DFT results

Formula & Symmetry & System & Theory & Remark & Result \\
\hline
Rh$_3$Ru & I4/mmm & - & r²SCAN & - & lattice constant a 3.794 Å; unit-cell parameter c 7.617 Å; ρ 12.41 g/cm^3; mean NN distance 2.683 Å; separation of the closest pair of atoms 2.683 Å \\
Cu$_3$Ni$_4$Co & P3m1 & (11$\bar{2}$0) face, film 6.2 angstroms in thickness & GGA-PBEsol & - & mean density of states in a window of roughly ±0.2 eV centred on E$_F$ 1.239 states/eV per atom; spin polarization near E$_F$ -70.68 %; maximum local spin moment 1.883 μ_B \\
ZrTiCrN$_3$ & I4mm & B atom occupying a N lattice site (B$_{N}$) (next to 4 Cr, 1 Ti and 1 Zr), 1-in-15 replacement & HSE & - & net spin magnetic moment per cell 10.19 μ_B; maximum local spin moment 2.741 μ_B \\
Au$_5$MgSr & I$\bar{4}$m2 & (1 0 0) face, film 10.7 angstroms in thickness & mBEEF & - & electron work function 4.5 eV \\
MoWZrS$_6$ & Cm & - & rMS-RPBEl & - & calculated VBM–CBM gap 0.3 eV \\
Mo3VSe3Te5 & P3m1 & - & r²SCAN+rVV10 & - & mean density of states in a window of roughly ±0.4 eV centred on E$_F$ 0.130 states/eV per atom; spin polarization near E$_F$ 21.50 %; maximum local spin moment 1.158 μ_B \\
LaYFe2CGe2 & Cm & neutral Ge vacancy (site 1 of 2), 28-atom cell & PBEsol+DMFT & - & maximum long-time d-shell magnetic moment in the paramagnetic phase 1.231 μ_B; maximum instantaneous local moment of a d shell 2.080 μ_B \\
Mg8Pd2Ag4SnSi & C2/m & - & GGA-PBEsol & - & V/N 18 Å³ per atom \\
Ag$_5$Pt$_2$ & C2/m & - & vdW-DF2 & - & mean density of states in a window of roughly ±0.2 eV centred on E$_F$ 0.312 states/eV per atom \\
NiNbSi$_2$ & P4/nmm & neutral vacancy on the Si sublattice (V$_{Si}$) (4-fold site), 32-atom supercell, elemental reference states & HSE & doubtful: it includes the strain energy of another functional's geometry & defect formation energy 3.7 eV \\
AlInPd$_2$Ba & P4/nmm & (1 0 0) face, film 4.6 angstroms in thickness & r²SCAN+rVV10 & doubtful & mean density of states in a window of roughly ±0.2 eV centred on E$_F$ 0.508 states/eV per atom \\
Al$_3$Pd$_2$Y & P6/mmm & - & r²SCAN+rVV10 & - & mean density of states in a window of roughly ±0.4 eV centred on E$_F$ 0.390 states/eV per atom \\